Calculated properties

DFT (LDA) predicts that cubic IrNbTa2 (Fm-3m) has a DOS near E_F (about ±0.4 eV) of 0.547 states/eV per atom.